| compound | space group | functional | remark | magnetic moment [μB per atom] |
|---|---|---|---|---|
| La<sub>2</sub>AgSe | Cmcm, no. 63 | r2SCAN | - | 0.00 |
| V<sub>2</sub>B<sub>3</sub> | Cmcm, no. 63 | r2SCAN | - | 0.00 |
| Ag<sub>2</sub>GaAlSe<sub>4</sub> | I-4, no. 82 | r2SCAN | - | 0.00 |
| huntite-type neodymium gallium borate | - | HSE06 | 4f moments left out | 0.00 |
| Sc<sub>4</sub>InSe<sub>6</sub> | Cmcm, no. 63 | r2SCAN+rVV10 | - | 0.00 |
| Sr<sub>8</sub>LaZr<sub>7</sub>O<sub>24</sub> | P-1, no. 2 | r2SCAN0 | the magnetic order is undecided | 0.03 |
| ScB<sub>3</sub>O<sub>6</sub> | C2, no. 5 | HSE06 | - | 0.00 |
| CaThSb<sub>2</sub> | R-3m, no. 166 | r2SCAN+rVV10 | - | 0.00 |
| CuIn<sub>3</sub>Sb<sub>2</sub>Te<sub>2</sub> | P-4m2, no. 115 | r2SCAN+rVV10 | - | 0.00 |
| Bi<sub>3</sub>MnNb<sub>12</sub>O<sub>36</sub> | P1, no. 1 | HSEsol | the magnetic order is undecided | 0.08 |
| KTl2CuO2 | Pnnm | r2SCAN+rVV10 | - | 0.00 |
| BaCuSb | P6<sub>3</sub>/mmc, no. 194 | r2SCAN | - | 0.00 |
| Mn15GeO4F24 | Cm | r2SCAN+U | - | 0.00 |
| carbon monoxide | Pnma, no. 62 | HSE06+D3 | - | 0.00 |
| NdCoGe<sub>3</sub> | I4mm, no. 107 | r2SCAN | 4f moments left out | 0.00 |
| ZrPtSi | Pnma | PBEsol | - | 0.00 |
| anhydrous sodium alum | C2/m, no. 12 | r2SCAN | - | 0.00 |
| Sr<sub>16</sub>Co<sub>7</sub>SnTe<sub>8</sub>O<sub>48</sub> | P-1, no. 2 | r2SCAN+U | the magnetic order is undecided | 0.04 |
| Y2HfN3 | Immm | r2SCAN | - | 0.00 |
| Hg<sub>3</sub>BeSe<sub>4</sub> | I-42m, no. 121 | HSE06 | - | 0.00 |
| Li<sub>3</sub>GdS<sub>3</sub> | P-31m, no. 162 | r2SCAN | - | 0.00 |
| NaScTiO4 | Pnma | r2SCAN+rVV10 | - | 0.00 |
| CuPt<sub>7</sub>N<sub>16</sub> | R-3, no. 148 | r2SCAN | - | 0.04 |
| Bi<sub>3</sub>GeS<sub>6</sub> | R-3, no. 148 | HSEsol | - | 0.00 |